Task: estimate the a mean-field microkinetic model on r²SCAN+rVV10//rev-vdW-DF2 (worse than guessing on published processes) result for thermal ALD of Rh on Rh(111) from Rh(acac)(cod), then Zn(C2H5)2 (doses: 10 Pa for 2 s then 100 Pa for 10 s, with 5 s purges, acac: acetylacetonate, cod: 1,5-cyclooctadiene) (remark: this model missed its lab check; the model has no sink for the precursor's carbon, so any that stays limits growth; the slab's lower magnetic state isn't used; no growth of Rh, with solid C favoured; that may be false, as this functional puts deposition too far uphill).
Answer: net growth per cycle (GPC) of Rh at 100 °C 0.00 atoms/nm² and net growth per cycle (GPC) of Rh at 400 °C 0.00 atoms/nm²